Simulation summary

aqueous cleavage of the Si-O bond of Si(OH)2-O in the ring Si(OH)2O(Si(OH)2O) (a cluster model of strained SiO2) by acid hydrolysis with H3O⁺, explicit solvation by 3 further H2O, 1 mol dm⁻³ etchant, associative mechanism as an alternative to the lowest route found by LC-ωPBE-D3(BJ)/SMD//B3LYP-D4 (remark: this method missed its lab check; probably too high, as the hydronium must stay beside the bond) -> ΔG‡(25 °C, largest rise from reactants or any earlier minimum) 58.9 kJ/mol